DFT results

MgYZn2In (I-4m2)
functional: DFT (LDA)
electronic DOS in a window of about ±0.2 eV centered on the Fermi energy: 0.475 states/eV per atom

AlInB<sub>2</sub>PAs<sub>3</sub> (Cm)
functional: DFT-HSE06
V/N: 18.4 Å3/atom